Q: What does the Bethe-Salpeter equation for an X-ray absorption spectrum (on r2SCAN's bands) give for LaAsP4 (space group #11)?
A: The X-ray absorption cross section at the first maximum of the phosphorus K edge from the Bethe–Salpeter equation is 0.27 Mb.

Q: What does the Bethe-Salpeter equation for an X-ray absorption spectrum (on r2SCAN's bands) give for Ca3Ga2P4 (space group C2/c) (element: P, site: P2) (remark: at one of P's 2 sites)?
A: The X-ray absorption cross section at the first maximum of the phosphorus K edge from the Bethe–Salpeter equation is 0.18 Mb.

Q: What does the Bethe-Salpeter equation for an X-ray absorption spectrum (on r2SCAN's bands) give for Na3MgHP2O8 (space group #2)?
A: The X-ray absorption cross section at the first maximum of the phosphorus K edge from the Bethe–Salpeter equation is 1.11 Mb.

Task: estimate the the Bethe-Salpeter equation for an X-ray absorption spectrum (on r2SCAN's bands) result for K3Cu3P2 (space group #166).
Answer: X-ray absorption cross section at the first maximum of the phosphorus K edge from the Bethe–Salpeter equation 0.23 Mb

Q: What does the Bethe-Salpeter equation for an X-ray absorption spectrum (on r2SCAN's bands) give for zinc-blende aluminum phosphide (space group #216)?
A: The X-ray absorption cross section at the first maximum of the phosphorus K edge from the Bethe–Salpeter equation is 0.29 Mb.

Q: What does the Bethe-Salpeter equation for an X-ray absorption spectrum (on r2SCAN's bands) give for BeGeAsP (space group Cc)?
A: The X-ray absorption cross section at the first maximum of the phosphorus K edge from the Bethe–Salpeter equation is 0.30 Mb.

Q: What does the Bethe-Salpeter equation for an X-ray absorption spectrum (on r2SCAN's bands) give for zinc phosphate (Zn3(PO4)2) (space group #15)?
A: The X-ray absorption cross section at the first maximum of the phosphorus K edge from the Bethe–Salpeter equation is 0.73 Mb.

Task: estimate the the Bethe-Salpeter equation for an X-ray absorption spectrum (on r2SCAN's bands) result for chalcopyrite cadmium silicon phosphide.
Answer: X-ray absorption cross section at the first maximum of the phosphorus K edge from the Bethe–Salpeter equation 0.27 Mb

Q: What does the Bethe-Salpeter equation for an X-ray absorption spectrum (on r2SCAN's bands) give for SbPOF8 (space group #14)?
A: The X-ray absorption cross section at the first maximum of the phosphorus K edge from the Bethe–Salpeter equation is 1.31 Mb.

Q: What does the Bethe-Salpeter equation for an X-ray absorption spectrum (on r2SCAN's bands) give for chalcopyrite zinc germanium phosphide?
A: The X-ray absorption cross section at the first maximum of the phosphorus K edge from the Bethe–Salpeter equation is 0.29 Mb.